DFT results

Pb2AsTaO6 (Pmm2), on the lattice of Pb2SbTaO6
functional: DFT (PBE)
remark: doubtful
hole mass (harmonic mean over directions): 0.785 m_e

W4SSe7 (P3m1)
functional: PBE+D3(BJ)
hole mass (harmonic mean over directions): 0.954 m_e

cubic MgO (No. 225), biaxially strained by +1.6% in the (001) plane
functional: GLLB-SC
hole mass (harmonic mean over directions): 1.059 m_e

rhombohedral Na2TaNbO6 (No. 146), biaxially strained by +1% in the (0001) plane
functional: DFT (r2SCAN)
remark: doubtful
hole mass (harmonic mean over directions): 3.982 m_e